DFT results

Compound  Symmetry  System  Functional  Remark  Result
Nb4N3  #139  Mo_Nb center, lowest-energy inequivalent site  optB86b-vdW on r2SCAN geometries  not checked against measurements  heat of solution of molybdenum (references: bulk Mo and bulk Nb) 1.03 eV
a-GeS2  -  one CO2 molecule, at the minimum-energy site of one simulation cell, centre 3.14 Å from the closest atom of the guest-free glass, closest contact O···S = 3.13 Å  r2SCAN on r2SCAN+rVV10 geometries  not checked against measurements; a learned potential made the glass  ΔE_sol (free gas → dissolved state, negative if exothermic) -0.17 eV
single Ni impurity atom in H-free SiOC glass with 9% C  -  q = 0, average of the lowest-energy sites of the cells  HSE06 on r2SCAN geometries  not checked against measurements; the glass is a bond-switching model  solution energy relative to a free Ni atom -1.63 eV
TaTiN2  #141  Ge_i center, alloy with an ordered atomic arrangement  RPBE on r2SCAN geometries  not checked against measurements; it pushes an atom of N off its site  Ge defect formation energy (reference: elemental bulk Ge) 8.79 eV
TiSi2  Cmcm  interstitial Mg  RPBE on r2SCAN geometries  not checked against measurements; it pushes an atom of Si off its site  Mg defect formation energy (reference: elemental bulk Mg) 4.63 eV
Nb  Im-3m  Hf on Nb's site  PBEsol on r2SCAN geometries  not checked against measurements  Hf defect formation energy (reference: elemental bulk Hf) 0.23 eV
TiSi  #62  Ca_Ti center, chemical-potential range limited by precipitation of the pure elements or by vacancies forming spontaneously, without other compounds as competing phases  RPBE on r2SCAN geometries  not checked against measurements  solution energy of Ca under Ti-rich conditions, relative to bulk Ca 2.36 eV; solution energy of Ca under Si-rich conditions, relative to bulk Ca 0.88 eV
Hf  P63/mmc  K on Hf's site  r2SCAN  not checked against measurements  K defect formation energy (reference: elemental bulk K) 3.91 eV
TiRu  #221  Hf_Ru center, chemical-potential range limited by precipitation of the pure elements or by vacancies forming spontaneously, without other compounds as competing phases  RPBE on r2SCAN geometries  not checked against measurements; may not be converged with the cell's size  solution energy of Hf under Ru-rich conditions, relative to bulk Hf 2.72 eV; solution energy of Hf under Ti-rich conditions, relative to bulk Hf 1.24 eV
HfB2  #191  Co_B center, chemical-potential range limited by precipitation of the pure elements or by vacancies forming spontaneously, without other compounds as competing phases  RPBE on r2SCAN geometries  not checked against measurements; may not be converged with the cell's size  solution energy of Co under Hf-rich conditions, relative to bulk Co 1.16 eV; solution energy of Co under B-rich conditions, relative to bulk Co 2.62 eV
Al3Ni2  #164  K_Ni center, chemical-potential range limited by precipitation of the pure elements or by vacancies forming spontaneously, without other compounds as competing phases  optB86b-vdW on r2SCAN geometries  not checked against measurements  solution energy of K under Ni-rich conditions, relative to bulk K 6.23 eV; solution energy of K under Al-rich conditions, relative to bulk K 4.69 eV
Ta4N3  #139  Be_i center, ordered-vacancy NaCl-type structure  RPBE on r2SCAN geometries  not checked against measurements  Be defect formation energy (reference: elemental bulk Be) 1.28 eV
CoSi  #198  one S atom captured by the Si monovacancy, S coordinated by 7 Co and 6 Si, vacancy formation energy included, S referenced to S2 gas and removed Si to elemental Si  r2SCAN+rVV10 on rescaled r2SCAN geometries  not checked against measurements  solution energy E_sol excluding zero-point energy 1.56 eV; solution energy with zero-point vibrational energy (ZPVE) evaluated at the r2SCAN level 1.59 eV
amorphous Zn2SiO4 with one added In atom  -  charge q = +3, EF − E_VBM = Eg/2, mean of the per-cell minimum-energy sites  HSE06 on r2SCAN geometries  not checked against measurements; a learned potential made the glass  solution energy relative to a free In atom -3.75 eV
ZrB2  P6/mmm  F trapped at a vacancy of Zr, F next to 1 B, including the vacancy's formation, F taken from HF with release of H2, removed Zr referred to the pure element  r2SCAN+rVV10 on rescaled r2SCAN geometries  not checked against measurements  solution energy E_sol excluding zero-point energy 7.67 eV; solution energy with zero-point vibrational energy (ZPVE) evaluated at the r2SCAN level 7.62 eV
Ta2C  #164  Ge_Ta center, chemical-potential range limited by precipitation of the pure elements or by vacancies forming spontaneously, without other compounds as competing phases  r2SCAN  not checked against measurements  solution energy of Ge under Ta-rich conditions, relative to bulk Ge 3.53 eV; solution energy of Ge under C-rich conditions, relative to bulk Ge 2.43 eV
additional Sn atom in phosphosilicate glass (PSG) containing one P atom for every eight Si atoms  -  q = 0, average of the lowest-energy sites of the cells  r2SCAN  not checked against measurements; the glass is a bond-switching model  formation energy in the Sn-rich limit (bulk Sn reference) 1.35 eV; solution energy relative to a free Sn atom -1.78 eV
Ti5Si3  #193  Be_i center  PBEsol on r2SCAN geometries  not checked against measurements  Be defect formation energy (reference: elemental bulk Be) 0.74 eV
ScAl  Pm-3m  Cr on Al's site  optB86b-vdW on r2SCAN geometries  not checked against measurements  heat of solution of chromium (references: bulk Cr and bulk Al) 1.21 eV
W  #223  P_i center, minimum-energy position, CN = 5 (P–W), via dissociation of PH3 into dissolved P and free H2  PBEsol on rescaled r2SCAN geometries  not checked against measurements  solution energy E_sol excluding zero-point energy 3.62 eV; solution energy with zero-point vibrational energy (ZPVE) evaluated at the r2SCAN level 3.47 eV
Mo  Im-3m  Be on Mo's site  optB86b-vdW on r2SCAN geometries  not checked against measurements  Be defect formation energy (reference: elemental bulk Be) 0.57 eV
Mo3Si  Pm-3n  N trapped at a vacancy of Mo, N next to 1 Si and 3 Mo, including the vacancy's formation, N taken from NH3 with release of H2, removed Mo referred to the pure element  RPBE on rescaled r2SCAN geometries  not checked against measurements  solution energy E_sol excluding zero-point energy 3.85 eV; solution energy with zero-point vibrational energy (ZPVE) evaluated at the r2SCAN level 3.43 eV
V2N  #162  Ge_V center  PBEsol on r2SCAN geometries  not checked against measurements  heat of solution of germanium (references: bulk Ge and bulk V) 3.35 eV
amorphous GeS2 with one added W atom  -  charge q = +3, EF − E_VBM = Eg/2, mean of the per-cell minimum-energy sites  PBEsol on r2SCAN geometries  not checked against measurements; a learned potential made the glass; charge or spin leaves the guest in some cells; the guest binds to a flaw of the glass in some cells  formation energy in the W-rich limit (bulk W reference) 2.30 eV; solution energy relative to a free W atom -6.84 eV
amorphous MgSiO3  -  one H2O molecule, at one cell's lowest site, centred 2.4 Å from the nearest atom of the undisturbed glass, closest contact H to O 1.79 Å  r2SCAN+rVV10  not checked against measurements; a learned potential made the glass; for the intact gas, which may also react with the glass  ΔE_sol (free gas → dissolved state, negative if exothermic) -0.91 eV; zero-point energy (ZPE) contribution to the energy of solution 0.14 eV
an extra Rh atom in amorphous SiBCN with 8% H  -  charge +1, Fermi level at mid-gap, mean over cells' lowest sites  r2SCAN  not checked against measurements; the glass is a bond-switching model; the guest binds to a flaw of the glass in some cells; charge or spin leaves the guest in some cells; an electronic state is unsure; the glass settled further in some cells  formation energy in the Rh-rich limit (bulk Rh reference) 0.16 eV; solution energy relative to a free Rh atom -5.24 eV
NiSi  #62  Sb_Ni center, chemical-potential range limited by precipitation of the pure elements or by vacancies forming spontaneously, without other compounds as competing phases  r2SCAN  not checked against measurements  solution energy of Sb under Ni-rich conditions, relative to bulk Sb 5.19 eV; solution energy of Sb under Si-rich conditions, relative to bulk Sb 4.25 eV
Ni3Si  #221  Y_Si center, chemical-potential range limited by precipitation of the pure elements or by vacancies forming spontaneously, without other compounds as competing phases  PBEsol on r2SCAN geometries  not checked against measurements  solution energy of Y under Ni-rich conditions, relative to bulk Y 0.16 eV; solution energy of Y under Si-rich conditions, relative to bulk Y 2.28 eV
amorphous GeSe with one added Rh atom  -  charge q = +3, EF − E_VBM = Eg/2, mean of the per-cell minimum-energy sites  r2SCAN+rVV10 on r2SCAN geometries  not checked against measurements; a learned potential made the glass  formation energy in the Rh-rich limit (bulk Rh reference) -0.11 eV; solution energy relative to a free Rh atom -5.90 eV
MoSi2  #139  La_Si center, chemical-potential range limited by precipitation of the pure elements or by vacancies forming spontaneously, without other compounds as competing phases  PBEsol on r2SCAN geometries  not checked against measurements; may not be converged with the cell's size  solution energy of La under Mo-rich conditions, relative to bulk La 3.85 eV; solution energy of La under Si-rich conditions, relative to bulk La 4.76 eV
TaC  Fm-3m  In on Ta's site  PBEsol on r2SCAN geometries  not checked against measurements  heat of solution of indium (references: bulk In and bulk Ta) 5.29 eV
WSi2  #139  Os_Si center  RPBE on r2SCAN geometries  not checked against measurements; may not be converged with the cell's size  heat of solution of osmium (references: bulk Os and bulk Si) 3.43 eV